First-principles data

1. orthorhombic SrPbBa2O4 [#65]: DFT (r2SCAN) (remark: doubtful) hole mass (harmonic mean over directions) 0.857 m_e